Task: estimate the DFT (PBEsol) result for the ordered ScTe0.5S0.5(11-20) surface in No. 160 (7.5 Å slab).
Answer: density of states within about 0.2 eV of the Fermi level 0.790 states/eV per atom

Q: What does DFT (r2SCAN) give for the (0001) surface plane of Pd3Au3Ag intermetallic in No. 176 (11.7 Å slab)?
A: The density of states within about 0.2 eV of the Fermi level is 0.597 states/eV per atom.

Q: What does r2SCAN+SOC give for the (100) surface of Sc2Pd2Sn in P4/mbm (3.7 Å film)?
A: The density of states within about 0.2 eV of the Fermi level is 0.436 states/eV per atom.

Q: What does r2SCAN+D3(BJ) give for InBSb2 in No. 156?
A: The density of states within about 0.2 eV of the Fermi level is 0.203 states/eV per atom and the mean Fermi velocity is 4.394 10⁵ m/s.

Q: What does DFT (LDA) give for Ag4CuIn intermetallic in No. 123?
A: The density of states within about 0.2 eV of the Fermi level is 0.288 states/eV per atom.

Q: What does DFT (r2SCAN) give for the ordered Hf0.2Zr0.8Zn(1 1 0) surface in No. 123 (4.6 Å slab)?
A: The density of states within about 0.2 eV of the Fermi level is 0.755 states/eV per atom.

Q: What does DFT (r2SCAN) give for Y3NbRu4 intermetallic in No. 123?
A: The density of states within about 0.2 eV of the Fermi level is 0.390 states/eV per atom.

Task: estimate the DFT (PBEsol) result for the CV2(1 1 0) surface in No. 60 (10.6 Å slab).
Answer: density of states within about 0.2 eV of the Fermi level 0.873 states/eV per atom

Task: estimate the HISS result for HfTi2Ga2 intermetallic in No. 127.
Answer: density of states within about 0.2 eV of the Fermi level 0.674 states/eV per atom

Task: estimate the DFT (r2SCAN) result for a thin film exposing the (11-20) face of indium cobalt nickel antimonide (In2CoNiSb2) (≈9-Å-thick layer, film plane {110} in the underlying cubic frame, outermost Co exchanged for Ag).
Answer: density of states within about 0.2 eV of the Fermi level 0.348 states/eV per atom

Task: estimate the MVS result for the (111) surface of Co in Fm-3m (6.0 Å film).
Answer: density of states within about 0.2 eV of the Fermi level 1.051 states/eV per atom, spin polarisation near the Fermi level -77.09 % and largest spin moment on one atom 1.973 μB

Task: estimate the r2SCAN+D3(BJ) result for δ-Pd2Al3 in No. 164.
Answer: density of states within about 0.2 eV of the Fermi level 0.210 states/eV per atom

Task: estimate the hybrid DFT (HSE06) result for the (1 1 0) surface plane of ZrCuGa intermetallic in No. 216 (12.5 Å slab).
Answer: density of states within about 0.2 eV of the Fermi level 0.282 states/eV per atom

Q: What does hybrid DFT (HSE06) give for the (11-20) surface plane of Ir3Ni intermetallic in No. 187 (8.1 Å slab)?
A: The density of states within about 0.2 eV of the Fermi level is 0.734 states/eV per atom.

Q: What does BLYP give for Mg3ScNi4 intermetallic in No. 123?
A: The density of states within about 0.2 eV of the Fermi level is 0.576 states/eV per atom.

Task: estimate the HISS result for the (0 0 1) surface plane of Mg4Co intermetallic in No. 15 (7.8 Å slab).
Answer: density of states within about 0.2 eV of the Fermi level 0.356 states/eV per atom, spin polarisation near the Fermi level 9.14 % and largest spin moment on one atom 1.870 μB

Q: What does DFT (r2SCAN) give for the (10-10) surface plane of Ba5Ca intermetallic in No. 189 (12.8 Å slab) (remark: doubtful: the cells may differ in a second way, such as a distortion that only some of them made, so their differences needn't come from the stated change)?
A: The density of states within about 0.2 eV of the Fermi level is 1.654 states/eV per atom.

Q: What does HSEsol give for the (100) surface of TiTa2Ge2 in P4/mbm (10.1 Å film)?
A: The density of states within about 0.2 eV of the Fermi level is 0.515 states/eV per atom.

Task: estimate the DFT (PBEsol) result for a thin film exposing the (10-10) face of Nb6CN2 (thickness: approx. 9 Å, indexing: ordered cell).
Answer: density of states within about 0.2 eV of the Fermi level 0.688 states/eV per atom

Q: What does DFT (r2SCAN) give for a (010) film of MoRuNi (about 8 Å thick (on the ordered crystal's own axes), with Ir for the outermost Ni)?
A: The density of states within about 0.2 eV of the Fermi level is 1.034 states/eV per atom.

Task: estimate the r2SCAN+rVV10 result for PtPd4Cu4 in I4/mmm.
Answer: density of states within about 0.2 eV of the Fermi level 0.695 states/eV per atom

Q: What does DFT (r2SCAN) give for the (1 0 1) surface plane of Ti2V2Ir intermetallic in No. 139 (11.9 Å slab)?
A: The density of states within about 0.2 eV of the Fermi level is 0.937 states/eV per atom.

Task: estimate the hybrid DFT (HSE06) result for a thin film exposing the (100) face of tantalum ruthenium germanide (TaRu2Ge) (approximately 8 Å thick, indexed in the ordered unit cell, with Cu on the outermost Ru sites).
Answer: density of states within about 0.2 eV of the Fermi level 0.386 states/eV per atom

Q: What does DFT (PBEsol) give for a thin film exposing the (100) face of hafnium tantalum silicide (Hf2TaSi2) (approximately 14 Å thick, indexed in the ordered unit cell, with Zr on the outermost Hf sites)?
A: The density of states within about 0.2 eV of the Fermi level is 0.737 states/eV per atom.